Crystal & System & Theory & Remark & Equilibrium defect charge at E$_F$ − E$_V$ = 0, referenced to the 4H-SiC valence band [e] & Thermodynamically stable charge state with the Fermi level at the 4H-SiC CBM [e] \\
\hline
an O dangling bond (backed by one Si) with added CH3 near the interface of SiO2 on the polar faces of 4H-SiC & 3.3 Å into the amorphous SiO2 from interface 1, the Si face, (0001), of 4H-SiC against SiO2 & HISS & one site in one model; shallow levels aren't counted; a lower structure may be missing & 2 & 0.00 \\